Calculated properties

Calculations on a La atom occupying a Ba lattice site in orthorhombic BaSbO2Cl (Cmcm) (at the defect's most favorable μ limit) with r2SCAN with HSE06 band edges (remark: further charges may be stable) yield a formation energy with Fermi level at valence band top (charge +1) of -1.32 eV.

Calculations on the Ta self-interstitial in M'-YTaO4 (at the defect's most favorable μ limit) with r2SCAN with HSE06 band edges yield a formation energy with Fermi level at valence band top (charge +1) of 0.33 eV.

Calculations on Cl on O's site in TiSn2O4 (P42/mbc) (site 8h at 0.1 0.62 0, in the growth that favours it most) with r2SCAN with HSE06 band edges (remark: further charges may be stable) yield a formation energy with Fermi level at valence band top (charge +1) of 0.13 eV.

With r2SCAN with HSE06 band edges, we obtain for the Y self-interstitial in orthorhombic Y2W3O12 (at the defect's most favorable μ limit) (remark: further charges may be stable) a formation energy with Fermi level at valence band top (charge +1) of 1.45 eV.

With r2SCAN with HSE06 band edges, we obtain for S on Cl's site in Ca(OH)Cl (P63mc) (in the growth that favours it most) (remark: further charges may be stable) a formation energy with Fermi level at valence band top (charge +2) of -1.14 eV and a formation energy with Fermi level at valence band top (charge +1) of 0.01 eV.

With r2SCAN+rVV10 with HSE06 band edges, we obtain for the S self-interstitial in orthorhombic ordered CdTe0.75S0.25 (Pmm2) (at the defect's most favorable μ limit) a formation energy with Fermi level at valence band top (charge +2) of 1.58 eV.

With r2SCAN with HSE06 band edges, we obtain for an Al atom occupying a Ge lattice site in triclinic GeAt4O12 (P-1) (at the chemical potentials of the host's decomposition phases) a formation energy with Fermi level at valence band top (charge +2) of -0.31 eV and a formation energy with Fermi level at valence band top (charge -1) of 1.69 eV.

With r2SCAN with HSE06 band edges, we obtain for a Ni atom occupying a Mg lattice site in rhombohedral ordered Mg0.5Cd0.5O (R3m) (at the defect's most favorable μ limit) (remark: further charges may be stable) a formation energy with Fermi level at valence band top (charge +1) of -0.74 eV and a formation energy with Fermi level at valence band top (charge 0) of 0.65 eV.